Computed values

With r²SCAN on r²SCAN+rVV10 geometries, we obtain for one He atom in amorphous-phase Si4O5N2 (at the bottleneck of one simulation cell, within a ring of 7 Si, 1 N and 6 O, centered 1.94 Å from the nearest atom of the unperturbed glass, shortest contact He···O 2.20 Å) (remark: not checked against measurements; a learned potential made the glass) a bottleneck energy of the easiest permeation path through the glass, relative to the permeant in vacuum of 0.65 eV and an activation energy for diffusion, from the most stable site to the top of the easiest path through the glass of 0.64 eV.